Simulation summary

At the GGA-PBE level, MoO6Sr3 (P21/c) (non-spin-polarized) shows a crystallographic density Dx of 5.03 g/cm3 and a cohesive energy per atom of 5.61 eV/atom.
According to r2SCAN+rVV10, MnAl2Te4 (I-4) has a formation energy of -0.55 eV/atom.
According to r2SCAN+rVV10, LiMgPdSn-type AlCrTiV has a volume per atom of 14.8 Å^3/atom.
At the r2SCAN+rVV10 level, RbSrCl3 (P4/mmm) shows a formation energy of -2.58 eV/atom.
At the GGA-PBE level, MnNa2S4Sn (P2/m) shows a largest atomic magnetic moment of 4.07 Bohr magnetons, a Js of 0.00 T, an absolute DOS spin polarization at EF of 0.0 % and an energy by which FM order is favored over the best competing order of -4 meV per magnetic atom.
According to r2SCAN+rVV10, F3ISn2 (Cmcm) has a net spin moment of 0.00 μB per atom.
At the r2SCAN+rVV10 level, Cu4Mn3P3 (Cmcm) shows a largest atomic magnetic moment of 3.56 Bohr magnetons, a Js of 0.00 T, an absolute DOS spin polarization at EF of 0.0 % and an energy by which FM order is favored over the best competing order of -231 meV per magnetic atom.
According to LDA, Bi2CoY6 (P-62m) has a crystallographic density Dx of 7.23 g/cm3 and an electronic density of states at the Fermi level N(EF) of 1.36 per eV per atom.
According to r2SCAN+rVV10, Cu3O4 (Cmmm) has a formation energy of -0.63 eV/atom.
According to r²SCAN, Ba13O (R3) (non-spin-polarized) has a formation energy of -0.36 eV/atom.
At the r²SCAN level, Cs2HoNaS3 (C2/m) shows a volume per atom of 35.3 Å^3/atom.
At the r2SCAN+U+rVV10 level, CoPO3F (Cmc21) shows a volume per atom of 11.3 Å^3/atom.
At the r2SCAN+rVV10 level, HgO8Re2 (P-3) shows a formation energy of -1.46 eV/atom.
According to r²SCAN, CrNi2O6Ti (R3) has a formation energy of -2.11 eV/atom.
According to r²SCAN, CoMnO3 (R-3) has a crystallographic density Dx of 5.68 g/cm3, a formation energy ΔEcp relative to the most competing phases of -7 meV/atom and a cohesive energy per atom of 5.03 eV/atom.
According to r²SCAN, CdMgPd2 (I4/mmm) has a bulk modulus K of 119 GPa.